formula & case & theory & remark & harmonic ΔG_ads at 200 °C, 10 Pa [eV] & harmonic ΔG_ads at 300 °C, 10 Pa [eV] & harmonic ΔG_ads at 400 °C, 10 Pa [eV] \\
\hline
cyclo[CH2CH2CH2CH2CH2CH2] adsorbed on Si/Ti-terminated C54-TiSi2(131) (axes a < b < c) & - & r2SCAN+rVV10//rev-vdW-DF2 & the same calculation in rev-vdW-DF2 missed its lab check on binding energies & 0.30 & 0.53 & 0.77 \\
Cu(hfac)2 adsorbed on Al/Cu-terminated η2-CuAl(001) (axes b < c < a) & hfac: hexafluoroacetylacetonate & rev-vdW-DF2 & this method missed its lab check on binding energies & -3.73 & -3.41 & -3.10 \\
N2 on Al-terminated NiAl(100) & - & rev-vdW-DF2 & this method missed its lab check on binding energies & 0.19 & 0.44 & 0.69 \\
CH3NH2 adsorbed on Al-terminated Ni2Al3(10-11) & - & r2SCAN+rVV10//rev-vdW-DF2 & the same calculation in rev-vdW-DF2 missed its lab check on binding energies & -0.17 & 0.08 & 0.32 \\
HCOOH on Ir(100) & - & optB88-vdW//rev-vdW-DF2 & the same calculation in rev-vdW-DF2 missed its lab check on binding energies & 0.33 & 0.58 & 0.82 \\
CH3Br on W(110) & - & r2SCAN+rVV10//rev-vdW-DF2 & the same calculation in rev-vdW-DF2 missed its lab check on binding energies & 0.11 & 0.33 & 0.55 \\